compound, symmetry, case, method, remark, surface energy γ [J/m²]
dittmarite-type H2KMnO5P, -, "(100) surface plane, 8.5 Å thick film", LDA+U, not the ground state; doubtful: it includes the strain energy of another functional's geometry, 0.8
AuBr7Cs2, "I4/mmm, no. 139", "(100) surface plane, 4.0 Å thick film", BLYP, doubtful: it includes the strain energy of another functional's geometry, 0.1